Computed values

crystal & space group & system & functional & result \\
\hline
sodium iron antimonide NaFe$_2$Sb$_2$ & I4/mmm & - & GGA-PBEsol & lattice parameter a 3.469 Å; unit-cell parameter c 17.04 Å; volumetric mass density 6.127 g/cm³; nearest-neighbor distance averaged over all atoms 2.697 Å; shortest interatomic distance 2.453 Å \\
YNi3Cu2 & P6/mmm & - & GGA-PBEsol & lattice parameter a 4.881 Å; unit-cell parameter c 3.910 Å \\
Mg-Y-Ag compound Mg$_5$YAg$_6$ & P2/m & - & r²SCAN & lattice parameter a 4.798 Å; b-axis length 6.717 Å; unit-cell parameter c 7.524 Å; β (conventional cell) 108.2 ° \\
NbRu2Al & Fm-3m & Bi substituting for Nb, 25% Bi & r²SCAN & lattice parameter a 6.191 Å; mean distance between the dopant and its 8 nearest neighbours 2.704 Å; relative change in volume per atom 1.788 % \\